Computed values

DFT-r2SCAN gives Bi1 O4 Y1 (space group I4_1/amd, No. 141) (lattice fixed to that of YVO4) a hole mass (harmonic mean over directions) of 0.471 m_e.

GLLB-SC gives Ge3 H3 O6 Sc1 (space group R3m, No. 160) (at a pressure of 6 GPa) a hole mass (harmonic mean over directions) of 2.929 m_e.

OFR2 gives CdAlPS (space group R3m) a hole mass (harmonic mean over directions) of 0.362 m_e.

DFT-r2SCAN predicts that Cs2 F1 H4 In1 (space group P4/mmm, No. 123) has a hole mass (harmonic mean over directions) of 0.817 m_e and a median energy of the optical transitions of 8.187 eV.

rev-vdW-DF2 gives C7H9NO2S (space group P1, No. 1) (remark: doubtful) a hole mass (harmonic mean over directions) of 4.176 m_e.

optB88-vdW+U predicts that CuBi3O6 (space group P2/m) has a hole mass (harmonic mean over directions) of 1.380 m_e.

DFT-r2SCAN predicts that Ag1 As1 Na2 S3 Se1 (space group Cm, No. 8) (remark: doubtful) has a hole mass (harmonic mean over directions) of 1.620 m_e.

r²SCAN+rVV10 predicts that C6H4ClNO2 (space group P-1) has a hole mass (harmonic mean over directions) of 3.020 m_e.

TPSS gives Cd1 Hf1 Se4 Zn1 (space group I-4, No. 82) a hole mass (harmonic mean over directions) of 1.149 m_e.

vdW-DF2 predicts that Sn3PtS8 (space group P-3m1) has a hole mass (harmonic mean over directions) of 2.385 m_e.

AM05 predicts that RbMg4PAs2 (space group P4/mmm) has a hole mass (harmonic mean over directions) of 0.719 m_e, a shear modulus (Hill average) of 15.07 GPa, a Young's modulus (Hill average) of 37.96 GPa, an elastic constant C11 of 82.52 GPa and an elastic constant C12 of 13.17 GPa.

DFT-PBEsol gives K2CaMn2Te4 (space group Cm) (remark: doubtful) a hole mass (harmonic mean over directions) of 0.750 m_e.

DFT-PBEsol predicts that Mg4CdZnS6 (space group P2/m) (at 8 GPa) has a hole mass (harmonic mean over directions) of 0.682 m_e.

rVV10 predicts that C6 Fe1 P6 Si2 (space group P-31m, No. 162) (remark: doubtful) has a hole mass (harmonic mean over directions) of 0.150 m_e.

GLLB-SC predicts that Pb5SnS3Te3 (space group P3m1) (+2.4% uniaxial strain along [0001], other dimensions held) has a hole mass (harmonic mean over directions) of 0.532 m_e.

vdW-DF-C09 predicts that magnesium acetylide (space group P4_2/mnm, No. 136) (biaxially strained by -0.75% in the (110) plane) has a hole mass (harmonic mean over directions) of 1.380 m_e.